First-principles data

CaLaZn4 (Immm) by r2SCAN → Ca-3d N(EF) per eV per Ca atom 0.67, La-5d N(EF) per eV per La atom 1.46, La-4f N(EF) per eV per La atom 0.15, Zn-3d N(EF) per eV per Zn atom 0.008
HfMoC2 (R3m) by r2SCAN → Hf-5d N(EF) per eV per Hf atom 0.042, Mo-4d N(EF) per eV per Mo atom 0.038, C-2p N(EF) per eV per C atom 0.007
orthorhombic Nb₃Ta₂O₁₂ (Pbcn) by r2SCAN → Ta-5d N(EF) per eV per Ta atom 1.17, Nb-4d N(EF) per eV per Nb atom 0.80, O-2p N(EF) per eV per O atom 0.041
La7Ni16 (I-42m) by r2SCAN → La-5d N(EF) per eV per La atom 0.47, La-4f N(EF) per eV per La atom 0.047, Ni-3d N(EF) per eV per Ni atom 0.38
orthorhombic Tm₅Si₂Sb₂ (Cmce) by r2SCAN → Tm-5d N(EF) per eV per Tm atom 0.90, Si-3p N(EF) per eV per Si atom 0.091, Sb-5s N(EF) per eV per Sb atom 0.009, Sb-5p N(EF) per eV per Sb atom 0.064
monoclinic MgAg₄F₇ (C2/m) by r2SCAN → Ag-4d N(EF) per eV per Ag atom 0.76, F-2p N(EF) per eV per F atom 0.19
tetragonal Al₂InAg₂ (P4/mbm) by r2SCAN → Ag-4d N(EF) per eV per Ag atom 0.046, In-5s N(EF) per eV per In atom 0.13, In-5p N(EF) per eV per In atom 0.33, Al-3p N(EF) per eV per Al atom 0.24
orthorhombic Ga₅Rh₆Ta (Cmmm) by r2SCAN → Ta-5d N(EF) per eV per Ta atom 0.41, Rh-4d N(EF) per eV per Rh atom 0.35, Ga-4s N(EF) per eV per Ga atom 0.029, Ga-4p N(EF) per eV per Ga atom 0.15
CoRhGaAl (F-43m) by r2SCAN → Co-3d N(EF) per eV per Co atom 0.32, Rh-4d N(EF) per eV per Rh atom 0.28, Ga-4s N(EF) per eV per Ga atom 0.013, Ga-4p N(EF) per eV per Ga atom 0.14, Al-3p N(EF) per eV per Al atom 0.12
orthorhombic BiAg₅ (Cmmm) by r2SCAN → Ag-4d N(EF) per eV per Ag atom 0.041, Bi-6s N(EF) per eV per Bi atom 0.023, Bi-6p N(EF) per eV per Bi atom 0.62
hexagonal V₃S₄ (P6₃/m) by r2SCAN → V-3d N(EF) per eV per V atom 0.28, S-3p N(EF) per eV per S atom 0.049
tetragonal ZnPt₅Sc₄ (P4/mmm) by r2SCAN → Sc-3d N(EF) per eV per Sc atom 0.46, Pt-5d N(EF) per eV per Pt atom 0.24, Zn-3d N(EF) per eV per Zn atom 0.004
rhombohedral Pt₆Pd₂NiCa₃ (R3̄m) by r2SCAN → Ca-3d N(EF) per eV per Ca atom 0.10, Ni-3d N(EF) per eV per Ni atom 0.96, Pd-4d N(EF) per eV per Pd atom 0.40, Pt-5d N(EF) per eV per Pt atom 0.52
cubic SnCuIrSc (F4̄3m) by r2SCAN → Sc-3d N(EF) per eV per Sc atom 0.65, Ir-5d N(EF) per eV per Ir atom 0.44, Cu-3d N(EF) per eV per Cu atom 0.16, Sn-5s N(EF) per eV per Sn atom 0.040, Sn-5p N(EF) per eV per Sn atom 0.41
tetragonal GaIr₂Mn₄Si (P4̄m2) by r2SCAN → Mn-3d N(EF) per eV per Mn atom 0.21, Ir-5d N(EF) per eV per Ir atom 0.20, Ga-4s N(EF) per eV per Ga atom 0.015, Ga-4p N(EF) per eV per Ga atom 0.086, Si-3p N(EF) per eV per Si atom 0.11
TiNbCo2 (P4/mmm) by r2SCAN → Ti-3d N(EF) per eV per Ti atom 0.82, Nb-4d N(EF) per eV per Nb atom 0.95, Co-3d N(EF) per eV per Co atom 0.27
rhombohedral ZnAg₆F₁₂ (R3̄) by r2SCAN → Ag-4d N(EF) per eV per Ag atom 0.73, Zn-3d N(EF) per eV per Zn atom 0.054, F-2p N(EF) per eV per F atom 0.18
Ca3PtIn3Ge2 (P-62m) by r2SCAN → Ca-3d N(EF) per eV per Ca atom 0.18, Pt-5d N(EF) per eV per Pt atom 0.074, In-5s N(EF) per eV per In atom 0.046, In-5p N(EF) per eV per In atom 0.26, Ge-4s N(EF) per eV per Ge atom 0.006, Ge-4p N(EF) per eV per Ge atom 0.29
monoclinic BiY₆P₂Te₃ (C2/m) by r2SCAN+rVV10 → Y-4d N(EF) per eV per Y atom 0.48, Bi-6s N(EF) per eV per Bi atom 0.004, Bi-6p N(EF) per eV per Bi atom 0.085, P-3p N(EF) per eV per P atom 0.035, Te-5s N(EF) per eV per Te atom 0.002, Te-5p N(EF) per eV per Te atom 0.059
SrLaGa3 (Cmcm) by r2SCAN → Sr-4d N(EF) per eV per Sr atom 0.46, La-5d N(EF) per eV per La atom 0.88, La-4f N(EF) per eV per La atom 0.065, Ga-4s N(EF) per eV per Ga atom 0.010, Ga-4p N(EF) per eV per Ga atom 0.35
orthorhombic Al₈Ga₂Pd₃ (Cmmm) by r2SCAN → Pd-4d N(EF) per eV per Pd atom 0.12, Ga-4s N(EF) per eV per Ga atom 0.027, Ga-4p N(EF) per eV per Ga atom 0.17, Al-3p N(EF) per eV per Al atom 0.17
tetragonal Ni₆GeSe₂ (I4mm) by r2SCAN → Ni-3d N(EF) per eV per Ni atom 0.49, Ge-4s N(EF) per eV per Ge atom 0.011, Ge-4p N(EF) per eV per Ge atom 0.18, Se-4p N(EF) per eV per Se atom 0.32
La3AgIn2 (P4/mmm) by r2SCAN → La-5d N(EF) per eV per La atom 0.89, La-4f N(EF) per eV per La atom 0.089, Ag-4d N(EF) per eV per Ag atom 0.058, In-5s N(EF) per eV per In atom 0.035, In-5p N(EF) per eV per In atom 0.34
rhombohedral Pu₃Ca₅N₈ (R3̄m) by r2SCAN → Ca-3d N(EF) per eV per Ca atom 0.024, Pu-6d N(EF) per eV per Pu atom 0.029, Pu-5f N(EF) per eV per Pu atom 0.58, N-2p N(EF) per eV per N atom 0.038